Q: What does rev-vdW-DF2//r2SCAN+rVV10 give for acetic acid adsorbed on dried amorphous SiO2, with strained, exposed Si and 1.4 free OH per nm² (not dissociated, surface concentration 0.69E14 cm-2) (remark: the same calculation in r2SCAN+rVV10 missed its lab check; one small patch, and a learned potential made the glass; the surface is metastable, as it has a lower form; at best metastable, as a reacted form is lower in r2SCAN+rVV10)?
A: The adsorption energy (negative if bound) is -1.38 eV.

Q: What does DFT-r2SCAN give for TiCuSi [Pnma, orthorhombic] (r²SCAN meta-GGA geometry, axes labelled c, a, b from longest to shortest)?
A: The ballistic conductance per area (across the (111) plane) is 0.383 ×10¹⁵ S/m².

Q: What does transition-state theory on r2SCAN+rVV10 give for a single Ir adatom at an A step (with a square microfacet), with Al in every second site of its edge, of Ir(111) (remark: this method missed its lab check on barriers; the adatom is metastable, as it's lower once it enters or rearranges the surface; the added element's arrangement is assumed; the prefactor is assumed, and may be tenfold off; only a scale, as the barrier is under 3 kT)?
A: The rate per path of descending the step by exchange (400 °C) is 2.2e+11 s⁻¹.

Q: What does HSE06 on r2SCAN+rVV10 geometries give for polar orthorhombic (Pca21) HfO2 with Si on 6.25% of the cation sites (clamped to the polar phase's (001) plane at -1% biaxial strain, in its own lowest orientation, one quasi-random Hf30Si2O64 cell) (remark: not checked against measurements)?
A: The energy relative to the polar Pca21 film is 0.0 meV per formula unit.